[DFT (PBEsol)] SiO2(101) (α-cristobalite, 4.9 single silanols/nm²), band of the torsion of OH bonded to B (one mode per cell) at the reacting site before the step B-O-H* + HfCl4 → B-O-HfCl3* + HCl (earlier: BCl3 binds at O-H and loses Cl as HCl, then H2O replaces the grafted group's Cl with OH, releasing HCl (twice)), supercell cross-section 1.6 nm² (remark: not checked against measurements): I_IR per cell (E ⊥ surface) = 37 km/mol
[r²SCAN ΔSCF on r²SCAN+rVV10 geometries] hydroxylated monoclinic HfO2(001), with 7.6 bridging OH per nm², Mo atom (bonded to 2 O and 2 Cl, and to O of the surface) of intact adsorbed MoO2Cl2, coverage 0.95 per nm² (remark: its lab check passed, but had no case like this; its calibration, in a metal, may not carry over; less sure, as electrons probably drifted into a level that the hole pulls down; functionals disagree widely; less sure for a transition metal in a compound): Mo 3d5/2 core-level binding energy (CLBE, from the surface's pre-adsorption vacuum level, aligned to one measured peak) = 237.91 eV
[LAK on r²SCAN geometries] Si3Ge (space group P-4m2) in which Te replaces 1.56% of the Ge atoms (1.9×10²⁰ cm⁻³), atomically ordered alloy, neutral dopants on a regular lattice, r2SCAN cell of the dopant-free crystal, SOC off (remark: not checked against measurements; its carriers are neither clearly free nor bound): energy of the conduction valley at 0.33 of the way from Γ to Z relative to the band edge in the undoped host = 0.156 eV
[PBEsol ΔSCF on r²SCAN+rVV10 geometries] hydroxylated α-Al2O3 (0001) facet with bridge-bonded OH at a surface concentration of 15.3/nm², C atom (in a molecule with no bond to the surface; bonded to 2 H, N and C; one of 4 alike) of intact adsorbed Hf(NEtMe)4, adsorbate coverage of 0.73 per nm² (remark: its lab check passed, but had no case like this): C 1s core-level binding energy (CLBE, from the surface's pre-adsorption vacuum level, aligned to one measured peak) = 290.08 eV